Calculated properties

| crystal | space group | system | functional | remark | defect formation enthalpy ΔHf [eV] |
|---|---|---|---|---|---|
| hexagonal cupric sulfide | - | neutral S vacancy defect (Vac_S) (4-fold site), supercell of 36 atoms, under sulfur-rich conditions | PBE | - | 1.44 |
| WMoN2 | #156 | neutral N vacancy defect (Vac_N) (site 2 of 4), supercell size: 32 atoms, reference: pure elements | PET-OMat-S (machine-learned potential) | - | 1.11 |
| Hf2N2S | #71 | neutral N interstitial (N_i), supercell size: 25 atoms, reference: pure elements | PBE | doubtful: it includes the strain energy of another functional's geometry | 2.35 |
| GaAl4As3Sb2 | #8 | neutral Al vacancy defect (Vac_Al) (next to 2 As and 2 Sb), supercell size: 30 atoms, reference: pure elements | PBEsol | - | 2.65 |
| HfTaS2Te2 | - | neutral Hf vacancy in a sheet, 36-atom cell, from the pure elements | MACE-MPA-0 (machine-learned potential) | - | 3.46 |
| Al4AsP3 | #215 | neutral Al antisite on the P site (Al_P), supercell size: 32 atoms, reference: pure elements | PBE | doubtful: it includes the strain energy of another functional's geometry | 4.21 |
| HfPtSi | #62 | neutral Si vacancy defect (Vac_Si), supercell size: 24 atoms, reference: pure elements | PBE | - | 2.65 |
| W3Ge2Si4 | #42 | neutral Ge antisite on the Si site (Ge_Si) (next to 5 Si and 5 W), supercell size: 27 atoms, reference: pure elements | r2SCAN | doubtful: it includes the strain energy of another functional's geometry | 0.72 |
| Cr2GaC MAX phase | P63/mmc | neutral Ga vacancy, 32-atom cell, from the pure elements | PET-OMat-S (machine-learned potential) | - | 1.96 |
| C15 HfZn2 | #227 | neutral Hf antisite on the Zn site (Hf_Zn), supercell of 24 atoms, under zinc-rich conditions | MACE-MPA-0 (machine-learned potential) | - | 1.33 |
| Cd5HgS6 | #156 | neutral Hg antisite on the Cd site (Hg_Cd) (site 4 of 5), supercell size: 36 atoms, reference: pure elements | PBEsol | - | 0.92 |
| α-ThSi2-type lanthanum disilicide | #141 | neutral La vacancy defect (Vac_La), supercell of 30 atoms, under lanthanum-rich conditions | MACE-MPA-0 (machine-learned potential) | - | 3.73 |
| W2Mo2SeTe7 | Pm | neutral Mo vacancy (next to 6 Te and 2 W), 24-atom cell, from the pure elements | PET-OMat-S (machine-learned potential) | doubtful: it includes the strain energy of another functional's geometry | 1.93 |
| Al3GaO6 | #8 | neutral O vacancy defect (Vac_O) (site 5 of 6), supercell size: 40 atoms, reference: pure elements | PBE+D3 | doubtful: it includes the strain energy of another functional's geometry | 6.56 |
| LiAg2 | #10 | neutral Li vacancy defect (Vac_Li), supercell of 24 atoms, under lithium-rich conditions | PET-OMAD-S (machine-learned potential) | - | 1.25 |
| InGa2P3 | P21 | neutral P vacancy (site 3 of 3), 24-atom cell, from the pure elements | r2SCAN | - | 3.62 |